With PBE, we obtain for a neutral vanadium-site vacancy in VInC2 (space group P3m1) (36-atom host supercell) (remark: doubtful: the moment doesn't fit the electron count, so bands are partly filled on this k-mesh) a net magnetic moment of the simulation cell (spin only) of 1.449 Bohr magnetons and a largest atomic spin magnetic moment of 0.301 Bohr magnetons.
With PBEsol, we obtain for a (11-20) slab of Ca2SbCl (space group P3m1) (9.2-Å-thick slab) an E_vac − E_CBM of 2.79 eV.
With revPBE, we obtain for a (001) slab of B27 iron monoboride (7.9-Å-thick slab) (remark: doubtful: it includes the strain energy of another functional's geometry) a surface formation energy of 2.52 J m⁻².
Calculations on a (001) slab of clinopyroxene magnesium metagermanate (space group C2/c) (5.1-Å-thick slab) with PBE+D3(BJ) (remark: doubtful: it includes the strain energy of another functional's geometry) yield a surface formation energy of 1.39 J m⁻².
Calculations on an Y-on-Zr substitution in TiZrC2 (space group R-3m) (1 out of 7) with PBEsol yield a near-Fermi-level density of states (DOS, window half-width ≈ 0.4 eV) of 0.186 states/eV per atom.
In experiments on Fe (Im-3m), the shear modulus is 82 GPa (α bcc), the Young's modulus is 200 GPa (α), the C11 is 234 GPa (single crystal, 300 K) and the C12 is 141 GPa (α, single crystal). With r2SCAN, we obtain for bcc iron a near-Fermi-level density of states (DOS, window half-width ≈ 0.4 eV) of 0.742 states/eV per atom, a spin polarization around the Fermi energy of -63.21 %, a GH of 63.25 GPa, a Hill Young's modulus EH of 169.5 GPa, a C11 of 222.0 GPa and a C12 of 154.2 GPa.
With PBE+D3, we obtain for the (10-10) surface of LiC6 (space group P6/mmm) (7.5 Å film) a near-Fermi-level density of states (DOS, window half-width ≈ 0.2 eV) of 0.306 states/eV per atom.
Calculations on a (110) slab of B2 AgSc (space group Pm-3m) (14.6-Å-thick slab) with PBE yield an average nearest-neighbor distance of 2.915 Å, a geometric slab thickness excluding atomic radii of 12.10 Å and a shortest interatomic distance of 2.871 Å.
Calculations on Sc9B3In2Sn (space group P-3m1) with PW91 yield a formation energy of -0.52 eV atom⁻¹.
Calculations on AlScN2 (space group C2/m) with GLLB-SC yield a calculated lowest direct bandgap of 2.928 eV.
With PBEsol, we obtain for Al2Ga2Sr (space group Imm2) a volume per atom of 21.3 Å^3/atom.
With PBEsol, we obtain for a (111) slab of FeCo3 (space group Pm-3m) (6.0-Å-thick slab) a spin polarization around the Fermi energy of -53.93 % and a largest atomic spin magnetic moment of 2.718 Bohr magnetons.